{"compound": "orthorhombic FeMnKS₃", "space_group": "C222₁", "method": "r²SCAN", "energy of formation [eV per atom]": -0.8}
{"compound": "orthorhombic Bi₃Tl₂Na₃", "space_group": "Cmcm", "method": "r2SCAN+rVV10", "volume [Å³ per atom]": 31}